{"compound": "Fe2EuP2", "space_group": "I4/mmm, No. 139", "system": "(101) facet, film 3.5 angstroms in thickness", "method": "r²SCAN", "DOS near EF (about ±0.2 eV) [states/eV per atom]": 0.744, "spin polarization ratio near the Fermi energy [%]": 76.35, "maximum local spin moment [μ_B]": 6.809}
{"compound": "NbTaK2O6", "space_group": "Fm-3m, No. 225", "method": "r²SCAN", "GH [GPa]": 129.7, "aggregate Young's modulus Y (VRH) [GPa]": 320.6, "mixing energy relative to KTaO3 and KNbO3 in the Pm-3m structure [meV/atom]": 0.425, "isotropic Poisson ratio (VRH)": 0.236, "polycrystalline longitudinal sound velocity [km s⁻¹]": 8.024, "transverse acoustic velocity vT in polycrystalline form [km s⁻¹]": 4.718}
{"compound": "BiNiAsO5", "space_group": "P-1, No. 2", "method": "TASK", "maximum local spin moment [μ_B]": 1.729}
{"compound": "4Hb-tantalum disulfide", "space_group": "P6_3/mmc, No. 194", "system": "point defect Au_Ta (site 1 of 2), 1 out of 12", "method": "r2SCAN+rVV10+SOC", "DOS near EF (about ±0.4 eV) [states/eV per atom]": 0.492}